DFT results

* non-crystalline MgAl₂O₄, reaction Mg-O + H2O → Mg-OH + H-O of one molecule with one Mg-O bond, at one 2.14 Å bond picked for a low product, with the attacked Mg bonded to 5 O, and the leaving O to 2 Al and 2 Mg at angles of 106°, 116° and 130° to the bond, in the product: r2SCAN+rVV10 (remark: a learned potential made the glass; other bonds change too) Mg–O distance for the scissile bond (attacked to departing atom) 3.46 angstrom, distance between the attacked Mg and the O of the molecule 2.06 angstrom, interatomic distance between the reacting molecule's O and the migrating H 3.06 angstrom, separation between the departing oxygen and the hydrogen being transferred 0.98 angstrom